Simulation summary

Task: estimate the GLLB-SC result for GeSi5 (P-3m1, trigonal) (ε = +2% along [0001], all other strain components zero).
Answer: electron effective mass 0.28 m0

Task: estimate the vdW-DF2 result for C16H2Br2F10N4 (P-1) (at 4 GPa) (remark: doubtful).
Answer: electron effective mass 5.02 m0